Crystal & Space group & Functional & Result \\
\hline
monoclinic WNbGeSi3 & Pm & PBEsol & mean Nb–neighbor distance (10 nearest neighbors) 2.688 Å \\
monoclinic Ti2ZrNbSi8 & Cm & r2SCAN & mean Nb–neighbor distance (10 nearest neighbors) 2.750 Å; mean Zr–neighbor distance (10 nearest neighbors) 2.757 Å \\
orthorhombic Ti2NbVGe8 & C222 & r2SCAN & mean Nb–neighbor distance (10 nearest neighbors) 2.797 Å \\